DFT results

Sr4Zr3O10 [I4/mmm] by r2SCAN -> shear modulus 83.7 GPa, Young's modulus 211 GPa, Poisson ratio 0.26, density 5.19 g/cm³, hydrostatic bulk modulus 147 GPa, universal anisotropy index 0.28
Cu2ZnO4 [I4_1/amd] by r2SCAN -> quadrupole coupling size (Zn) 5.99 MHz, highest NQR line (Zn) 1.80 MHz, field gradient Vzz (O) -10.2 ×10²¹ V/m², field gradient's asymmetry (O) 0.10, quadrupole coupling size (O) 6.30 MHz, highest NQR line (O) 1.89 MHz
KScCl4 [Pbcn] by r²SCAN+rVV10 -> energy above hull 15 meV/atom, cohesive energy 4.19 eV/atom, density 2.10 g/cm³
Mn5Al8 [I-43m] by r2SCAN -> volume 14 Å³ per atom